Computed values

LDA gives the (100) surface plane of Co1 Hf1 Si1 (I4/mmm, #139) (9.2 Å thick) a density of states within about 0.2 eV of the Fermi level of 0.774 states/eV per atom. HSE06 predicts that Mg at the Ti position (Mg_Ti) (14-fold site) in Ru1 Ti3 (P4/mmm, #123) (1 of 24 replaced) has a substitution energy of 0.5 eV. PBEsol gives In at the Ni position (In_Ni) (site 2 of 2) in alpha-nickel(II) molybdate (1 of 4 replaced) a substitution energy of -0.8 eV. r2SCAN+SOC gives a neutral Zr-site vacancy (V_Zr) in O1 Sc3 Zr1 (Pm-3m, #221) (40 atoms/cell) a density of states within about 0.4 eV of the Fermi level of 1.173 states/eV per atom. r2SCAN gives a neutral interstitial He atom (He_i) in Mg4 Zn3 (P6/mmm, #191) (42 atoms/cell) a density of states within about 0.4 eV of the Fermi level of 0.289 states/eV per atom. rVV10 gives an isolated sheet of Sb2 Se1 Te2 (P2/m, #10) (thickness of 2 layers) a cleavage energy of 0.4 J/m². LDA predicts that a neutral As-site vacancy (V_As) (site 2 of 2) in ordered GaAs0.75Sb0.25 (Pmm2, #25) (32-atom cell, chemical potentials of the pure elements) (remark: doubtful: it includes the strain energy of another functional's geometry) has a formation energy of 3.3 eV. HSE06 gives the (11-20) surface of Mn4ZnGaC2 (P-6m2) (5.7 Å film) (remark: doubtful) a work function of 4.0 eV.